Computed values

r²SCAN+rVV10//rev-vdW-DF2 run on MoO2I(ads) on O-precovered Mo(110) with an O areal density of 6.2 × 10^14 cm⁻², A = 1.12 nm² (remark: the same calculation in rev-vdW-DF2 missed its lab check on clean surfaces; the layer rearranges into a higher form than its reference, and a lower one may exist; a bond is so stretched that an adsorbate may be little more than its pieces; an adsorbed state may be short-lived) finished: ΔΔE_ads vs. clean surface (positive = weaker binding) = 1.75 eV
optB88-vdW//rev-vdW-DF2 run on SiH2Cl adsorbed on Si-terminated CoSi2(111) precovered with 4.0 (Cp) per nm², A = 1.49 nm² (remark: the same calculation in rev-vdW-DF2 missed its lab check on clean surfaces; the surface itself rearranges; the clean surface's cell may differ in width) finished: ΔΔE_ads vs. clean surface (positive = weaker binding) = 0.33 eV
optB88-vdW//rev-vdW-DF2 run on H2 adsorbed on Ru(10-15) precovered with 2.4 (Cp) per nm², 1.69 nm² cell (remark: the same calculation in rev-vdW-DF2 missed its lab check on clean surfaces; it may split as it lands; the search may have missed a lower arrangement of the layer; the clean surface's cell may differ in width) finished: ΔΔE_ads vs. clean surface (positive = weaker binding) = 0.07 eV
rev-vdW-DF2 run on OH adsorbed on the Rh(111) surface with 1.9 preadsorbed acetylacetonate ligands per nm², 1.57 nm² cell, acac: acetylacetonate (remark: this method missed its lab check on clean surfaces; the clean surface's cell may differ in width) finished: ΔΔE_ads vs. clean surface (positive = weaker binding) = -0.15 eV
optB88-vdW//rev-vdW-DF2 run on SiH3* on acac-precovered NiSi(111) (mixed Ni–Si termination, 1.9 acac ligands/nm²), 1.54 nm² cell, acac: acetylacetonate (remark: the same calculation in rev-vdW-DF2 missed its lab check on clean surfaces; the clean surface's cell may differ in width) finished: ΔΔE_ads vs. clean surface (positive = weaker binding) = 0.10 eV
RPBE//rev-vdW-DF2 run on MoCl5 adsorbed on the silicon-terminated (112) face of tetragonal MoSi2 already covered with 7.3 hydrogen atoms per square nanometer, A = 1.24 nm² (remark: the same calculation in rev-vdW-DF2 missed its lab check on clean surfaces; the layer rearranges into a higher form than its reference, and a lower one may exist; it may split as it lands; an adsorbed state may be short-lived; it binds differently on the clean surface) finished: ΔΔE_ads vs. clean surface (positive = weaker binding) = 1.16 eV
r²SCAN+rVV10//rev-vdW-DF2 run on H2(ads) on F-precovered Ir(111) with an F areal density of 13.6 × 10^14 cm⁻², A = 1.03 nm² (remark: the same calculation in rev-vdW-DF2 missed its lab check on clean surfaces; it binds differently on the clean surface) finished: ΔΔE_ads vs. clean surface (positive = weaker binding) = -1.04 eV
RPBE//rev-vdW-DF2 run on AlH3(N(CH3)3) adsorbed on Al/Ni-terminated NiAl(110) precovered with 1.2 acac per nm², 1.64 nm² cell, acac: acetylacetonate (remark: the same calculation in rev-vdW-DF2 missed its lab check on clean surfaces; the clean surface's cell may differ in width) finished: ΔΔE_ads vs. clean surface (positive = weaker binding) = 0.14 eV